* YZnF5 (space group C2/c, no. 15): r²SCAN Fröhlich α (electrons) 4.35, polaron binding energy for electrons 221 meV, conduction-band polaron mass 1.7 m_0, average energy of the polar longitudinal-optic modes 48 meV